Computed values

Formula, Symmetry, Method, Shear modulus of elasticity [GPa], Young modulus [GPa], Poisson's ratio (μ), Density ρ [g/cm³], Bulk modulus B [GPa], Universal anisotropic index
V10Si6P, P-31m, r2SCAN meta-GGA, 134, 328, 0.23, 5.38, 199, 0.08